First-principles data

With DFT (PBEsol), we obtain for the tetragonal NdSF(100) surface [P4/nmm, #129] (9.7 Å thick film) a mean distance to the nearest neighbour of 2.527 Å, a distance between the film's outermost nuclei of 9.734 Å and a shortest distance between two atoms of 2.267 Å.
With r2SCAN meta-GGA, we obtain for the trigonal Mg$_{6}$IrPd$_{2}$(10$\bar{1}$0) surface [P$\bar{3}$m1, #164] (7.9 Å thick film) a mean distance to the nearest neighbour of 2.629 Å, a distance between the film's outermost nuclei of 7.282 Å and a shortest distance between two atoms of 2.502 Å.
With r2SCAN meta-GGA, we obtain for the (11-20) surface of In3Al2PSb4 [R3m] (6.6 Å film) a mean distance to the nearest neighbour of 2.634 Å, a distance between the film's outermost nuclei of 5.239 Å and a shortest distance between two atoms of 2.307 Å.
With r2SCAN meta-GGA, we obtain for the tetragonal MgCo$_{2}$B$_{2}$(100) surface [I4/mmm, #139] (6.9 Å thick film) a mean distance to the nearest neighbour of 2.043 Å, a distance between the film's outermost nuclei of 5.177 Å and a shortest distance between two atoms of 1.748 Å.
With DFT (PBEsol), we obtain for a (110) film of YScAuAg (thickness ≈ 10 Å, Cu substituted for the outermost Ag) a mean distance to the nearest neighbour of 2.771 Å, a height between the outermost atoms of 7.468 Å and a distance from a replaced site to the nearest atom of the rest of the film of 2.637 Å.
Calculations on the cubic Sc$_{2}$PtPd(110) surface [Fm$\bar{3}$m, #225] (9.2 Å thick film) with r2SCAN meta-GGA yield a mean distance to the nearest neighbour of 2.746 Å, a distance between the film's outermost nuclei of 7.010 Å and a shortest distance between two atoms of 2.657 Å.
Calculations on the orthorhombic MgCd$_{2}$SSe$_{2}$(100) surface [Cmc2$_{1}$, #36] (18.9 Å thick film) with HSE06 hybrid DFT yield a mean distance to the nearest neighbour of 2.534 Å, a distance between the film's outermost nuclei of 17.18 Å and a shortest distance between two atoms of 2.452 Å.
Calculations on a (110) film of CaPdBi (thickness ≈ 7 Å, Y substituted for the outermost Ca) with DFT (PBEsol) yield a mean distance to the nearest neighbour of 2.818 Å, a height between the outermost atoms of 4.995 Å and a distance from a replaced site to the nearest atom of the rest of the film of 2.797 Å.
With r2SCAN meta-GGA, we obtain for the hexagonal K$_{2}$NaBi(10$\bar{1}$0) surface [P6$_{3}$/mmc, #194] (9.8 Å thick film) a mean distance to the nearest neighbour of 3.210 Å, a distance between the film's outermost nuclei of 8.884 Å and a shortest distance between two atoms of 2.933 Å.
With r2SCAN meta-GGA, we obtain for the orthorhombic Ti$_{3}$SiC(001) surface [Pnma, #62] (17.6 Å thick film) a mean distance to the nearest neighbour of 2.190 Å, a distance between the film's outermost nuclei of 16.59 Å and a shortest distance between two atoms of 2.025 Å.
With r2SCAN meta-GGA, we obtain for the (100) surface of SrMgTiPt2 [I-4m2] (8.5 Å film) a mean distance to the nearest neighbour of 2.660 Å, a distance between the film's outermost nuclei of 6.710 Å and a shortest distance between two atoms of 2.449 Å.
With r2SCAN meta-GGA, we obtain for the (001) surface of SrCu2In5 [C2/m] (4.0 Å film) a mean distance to the nearest neighbour of 2.696 Å, a distance between the film's outermost nuclei of 2.705 Å and a shortest distance between two atoms of 2.586 Å.